First-principles data

β-Si3N4, phosphorus replacing silicon, charge 0, spin 1/2, about C1 symmetry, nucleus: N with 1 P at 1.68 Å and 2 Si at 1.74 to 1.76 Å, 1.68 Å from the atom with the most spin by PBEsol on HSE06 geometries (remark: this charge is never the stable one) => ¹⁴N isotropic hyperfine coupling constant 50.2 MHz, ¹⁴N anisotropic hyperfine constant b (A∥ = a + 2b) 2.04 MHz, quadrupolar coupling constant C_Q for nitrogen-14 -2.68 MHz, site spin magnetisation (Voronoi-cell integration) 0.072 electrons
GaN, chromium replacing gallium, charge 0, spin 3/2, about C1 symmetry, nucleus: N with 3 Ga at 1.95 Å and 1 Cr at 1.96 Å, 1.96 Å from the atom with the most spin by HSE06 => ¹⁴N isotropic hyperfine coupling constant -4.01 MHz, ¹⁴N anisotropic hyperfine constant b (A∥ = a + 2b) -0.76 MHz, quadrupolar coupling constant C_Q for nitrogen-14 -0.32 MHz, η 0.55, site spin magnetisation (Voronoi-cell integration) -0.002 electrons, spin-up minus spin-down s occupation in the atom's PAW sphere -0.005 electrons